CuNiSc2 (#38) was studied in r²SCAN, where its bulk modulus equals 95 GPa.
Within r²SCAN, TiCuS2 (#156) is found to have a bulk modulus of 99 GPa.
IrCo3Mn2 (#156) was studied in r²SCAN, where its bulk modulus equals 176 GPa.
Within r²SCAN, Ti2GaB2 (P-6m2) is found to have a bulk modulus of 169 GPa.